{"formula": "HfWN", "sg": "Cm", "xc": "DFT (r2SCAN)", "average distance from the Hf site to its 3 nearest neighbors [Å]": 2.186}